{"formula": "thermal ALD of W on W(110) from WBr5, then CH3CH2OH", "case": "doses: 10 Pa for 2 s then 100 Pa for 10 s, with 5 s purges", "xc": "a mean-field microkinetic model on RPBE//rev-vdW-DF2 (worse than guessing on published processes)", "remark": "this model missed its lab check; etching, with solid WC favoured; that may be false, as this functional puts deposition too far uphill; etching may be this functional's error", "net areal density of W atoms added per cycle at 400 °C [atoms/nm²]": -1.3}